Calculated properties

KNa3Te2 in P-4m2 by PBEsol → bulk elastic modulus 18 GPa
B4 Hf1 Y1 in P6/mmm, No. 191, superlattice with 1/1 periodicity by HSE06 → bulk elastic modulus 211 GPa
B11 TiAu in P4/nmm by PET-OMAD-S (machine-learned potential) → bulk elastic modulus 150 GPa
Pd1 Ta1 in P4/mmm, No. 123 by BEEF-vdW → bulk elastic modulus 198 GPa
HfZr2Ru3Fe3Si3 in Imm2 by MACE-MPA-0 (machine-learned potential) → bulk elastic modulus 200 GPa
Cu1 Ga3 Ge2 Mg3 in P-62m, No. 189 by PBEsol → bulk elastic modulus 70 GPa
S4 Sc2 Ti1 in Cmmm, No. 65 by MACE-MPA-0 (machine-learned potential) → bulk elastic modulus 74 GPa
As3 Ge2 P1 Zn2 in C2, No. 5 by PBEsol → bulk elastic modulus 72 GPa
ZrMoGe2Si2 in C2/m by PBEsol → bulk elastic modulus 149 GPa
HfSn2GeO8 in Cmm2 by MACE-MPA-0 (machine-learned potential) → bulk elastic modulus 187 GPa
La2 O6 Pb1 Sn1 in R3, No. 146 by r2SCAN → bulk elastic modulus 92 GPa
Al1 As1 B3 N3 in R3m, No. 160 by PBEsol → bulk elastic modulus 211 GPa